## orthorhombic AlCuSeTe (I2$_1$2$_1$2$_1$), (110) facet, terminated by CuAlSe$_2$ over CuAlTe$_2$, from the bulk band edges
HSE results
ionization energy: 5.69 eV

## hexagonal CuGeNd$_3$S$_7$ (P6$_3$), (11-20) facet, terminated by Nd over NdS, from the bulk band edges
HSE results
remark: 4f levels left out
ionization energy: 4.67 eV

## tetragonal BeTe$_4$Zn$_3$ (I-42m), (001) facet, terminated by a half-occupied layer of Zn over 2 Te, from the bulk band edges
HSE results
ionization energy: 5.34 eV

## monoclinic F$_7$SnY (P2$_1$/c), (100) facet, terminated by F over F, from the bulk band edges
HSE results
ionization energy: 12.23 eV

## NdNbO4 (C2/c), (110) surface, ending in NdO over O, from the bulk band edges
r²SCAN results
remark: 4f levels left out
ionization energy: 5.34 eV

## monoclinic LaO$_{12}$Y$_7$ (C2/c), (011) facet, terminated by 3 O over 6 O, from the bulk band edges
HSE results
ionization energy: 6.66 eV

## orthorhombic AgAuBa$_4$O$_6$ (Cmcm), (100) facet, terminated by O over O and 2 Ba, from the bulk band edges
r²SCAN results
ionization energy: 2.91 eV

## monoclinic H$_7$N$_2$O$_5$PV (P2$_1$), (001) facet, terminated by H over H, N and H, from the bulk band edges
r2SCAN+U+rVV10 results
ionization energy: 3.82 eV